orthorhombic CrCaF5 (No. 71) by r²SCAN+U → E_above_hull 23 meV atom⁻¹, mass per unit volume 3.06 g cm⁻³
BaCaMg (Imma) by DFT (r2SCAN) → formation energy -0.01 eV per atom
rhombohedral NbTa2Ti2C5 (No. 160) by DFT (r2SCAN) → spectral position of the reflectivity minimum 550 nm, R_min at the reflectivity dip 35 %
tetragonal Zn5ZrHf4 (No. 123) by DFT (r2SCAN) → CIE 1976 lightness 80, CIELAB a* -2, CIE 1976 b* coordinate 1, C* value in CIELAB color space 2
orthorhombic BiMg5 (No. 59) by DFT (r2SCAN) → elastic tensor component C44 12.2 GPa, elastic tensor component C55 20.6 GPa, elastic tensor component C66 21.6 GPa
monoclinic FeLaGeSi (No. 11) by DFT (r2SCAN) (remark: metallic, and in good metals electrons carry most of the heat) → B/G 1.57, longitudinal wave velocity 5.04 km/s, S-wave velocity VS 2.96 km/s, average elastic wave velocity vm 3.28 km/s, Debye temp. 365 K, κL,min 0.85 W/mK
cubic Bi4Ni3Zr3 (No. 220) by DFT (r2SCAN) → V/N 20.2 A^3/atom
tetragonal MoLa2O6 (No. 121) by DFT (r2SCAN) → n(La 5d) per atom summed over filled states 1.1, DOS-weighted average of E − E_VBM over occupied La 5d states -1.68 eV, n(La 4f) per atom summed over filled states 0.2, DOS-weighted average of E − E_VBM over occupied La 4f states -0.91 eV, n(Mo 4d) per atom summed over filled states 3.4, DOS-weighted average of E − E_VBM over occupied Mo 4d states -3.88 eV
tetragonal SnRuCa (No. 129) by DFT (r2SCAN) → mean Bader charge on calcium atoms 1.37 e, mean Bader charge on ruthenium atoms -0.88 e, mean Bader charge on tin atoms -0.49 e
monoclinic IrCaBr6 (No. 12) by r²SCAN+rVV10 → VB effective density of states at 300 K 1.8e+20 cm^-3, energy separation to the next valence band of the same spin 0.07 eV, splitting between the highest spin-up and highest spin-down valence states 0.18 eV
triclinic C20H20N4O6S2 (No. 2) by r²SCAN+rVV10 → V/N 9.2 A^3/atom
monoclinic Al2PdCl8 (No. 14) by r²SCAN+rVV10 → mean Bader charge on palladium atoms 0.72 e, mean Bader charge on aluminum atoms 2.45 e, mean Bader charge on chlorine atoms -0.70 e